Computed values

The nitrogen–beryllium complex (N_B–Be_B) in h-boron nitride (at the measured lattice, charge 0, spin 1/2, about Cs symmetry, nucleus: N with 1 N at 1.40 Å and 2 B at 1.46 to 1.51 Å, 1.4 Å from the atom with the most spin) was studied in r²SCAN on HSE06 geometries, where its quadrupolar coupling constant C_Q for nitrogen-14 equals 5.63 MHz and its site spin magnetisation (Voronoi-cell integration) equals 0.077 electrons.
Within r²SCAN on HSE06 geometries, the zirconium–scandium complex (Zr_Al–Sc_Al) in wurtzite aluminium nitride (charge -1, spin 1, about Cs symmetry, nucleus: N with 2 Al at 1.80 Å, 1 Zr at 2.09 Å and 1 Sc at 2.12 Å, 2.09 Å from the atom with the most spin) (remark: the sign means little, as η is near 1) is found to have a quadrupolar coupling constant C_Q for nitrogen-14 of -0.62 MHz.
Within r²SCAN on HSE06 geometries, F on N's site next to In on Ga's site in wurtzite GaN (P63mc) (charge +1, spin 1/2, about Cs symmetry, nucleus: N with 3 Ga at 1.92 to 1.93 Å and 1 In at 2.12 Å, 2.12 Å from the atom with the most spin, mean of 2 alike) (remark: this charge is never the stable one) is found to have a quadrupolar coupling constant C_Q for nitrogen-14 of -0.26 MHz and a site spin magnetisation (Voronoi-cell integration) of 0.061 electrons.
The hafnium–carbon complex (Hf_Si–C_Si) in beta-trisilicon tetranitride (charge -1, spin 1/2, about Cs symmetry, nucleus: N with 1 C at 1.46 Å and 2 Si at 1.74 to 1.78 Å, 1.46 Å from the atom with the most spin, mean of 2 alike) was studied in HSE (remark: the sign means little, as η is near 1), where its quadrupolar coupling constant C_Q for nitrogen-14 equals -3.35 MHz and its asymmetry parameter η equals 0.95.